Computed values

compound, symmetry, theory, result
Ti₂Si₃(101), Fmmm, DFT-r2SCAN, surface energy 1.5 J/m²
TaAsO₄, Pnna, "HSE06 with spin-orbit coupling where it matters, at 300 K", density-of-states mass of the electrons in HSE06 1.98 mₑ